Calculated properties

Calculations on TiMoC2 [R-3m] with r2SCAN, from the optical spectrum yield a plasma energy of the free electrons of 5.09 eV.

With r2SCAN, from the optical spectrum, we obtain for CsRbAu [Cmcm] a plasma energy of the free electrons of 2.26 eV.

With PBEsol, from the optical spectrum, we obtain for RhPd4InSe [P4/mmm] (wavelength: 633, thickness: 10) a plasma energy of the free electrons of 2.38 eV.

With r2SCAN, from the optical spectrum, we obtain for monoclinic MoO2 [P2_1/c] a plasma energy of the free electrons of 2.44 eV.

With r2SCAN+rVV10, from the optical spectrum, we obtain for ordered LuCI0.5Br0.5 [Cm] a plasma energy of the free electrons of 3.65 eV.

Calculations on MgPd2Sn [Fm-3m] (wavelength: 633, thickness: 10) with PBEsol, from the optical spectrum yield a plasma energy of the free electrons of 7.38 eV.

Calculations on Hg4BClF3 [P1] with r2SCAN+rVV10, from the optical spectrum yield a plasma energy of the free electrons of 4.88 eV.

Calculations on SrGe3 [Pm-3m] (wavelength: 532, thickness: 10) with PBEsol, from the optical spectrum yield a plasma energy of the free electrons of 4.95 eV.

Calculations on Rh3Te2 [Cmcm] with r2SCAN, from the optical spectrum yield a plasma energy of the free electrons of 3.76 eV.

Calculations on Nb4Mo3Pd [Im-3m] with r2SCAN+rVV10, from the optical spectrum yield a plasma energy of the free electrons of 5.57 eV.

With r2SCAN+rVV10, from the optical spectrum, we obtain for Ba2Sb3 [Immm] a plasma energy of the free electrons of 3.80 eV.

Calculations on CaMgGa [P-62m] with r2SCAN, from the optical spectrum yield a plasma energy of the free electrons of 3.96 eV.

With r2SCAN+rVV10, from the optical spectrum, we obtain for Na2LiRhSn4 [P4/mmm] a plasma energy of the free electrons of 5.39 eV.

Calculations on Sr2Mg14Cd3 [R-3m] with r2SCAN, from the optical spectrum yield a plasma energy of the free electrons of 4.21 eV.

Calculations on SrAlSi [P-6m2] with r2SCAN, from the optical spectrum yield a plasma energy of the free electrons of 4.00 eV.

With r2SCAN+rVV10, from the optical spectrum, we obtain for Li3Ba2BiTe3 [Pmm2] a plasma energy of the free electrons of 3.86 eV.

With PBEsol, from the optical spectrum, we obtain for YAuZn [Pnma] (wavelength: 633, thickness: 10) a plasma energy of the free electrons of 4.01 eV.

Calculations on Mg6Ta2SiC [P3m1] with r2SCAN, from the optical spectrum yield a plasma energy of the free electrons of 3.78 eV.

Calculations on Li2Hg3 [P4/mbm] (wavelength: 300, thickness: 10) with PBEsol, from the optical spectrum yield a plasma energy of the free electrons of 6.27 eV.

Calculations on ThAu2Ge2 [I4/mmm] with r2SCAN, from the optical spectrum yield a plasma energy of the free electrons of 4.04 eV.

Calculations on AuSb8 [P-3m1] with r2SCAN, from the optical spectrum yield a plasma energy of the free electrons of 4.07 eV.

With r2SCAN, from the optical spectrum, we obtain for Ir3Pd3Pt4H2 [R-3m] a plasma energy of the free electrons of 6.48 eV.

With r2SCAN, from the optical spectrum, we obtain for TaRh2B2 [P3_1] (wavelength: 633, thickness: 10) a plasma energy of the free electrons of 1.76 eV.

Calculations on KTcO3 [Pm-3m] (wavelength: 633, thickness: 20) with PBEsol, from the optical spectrum yield a plasma energy of the free electrons of 5.61 eV.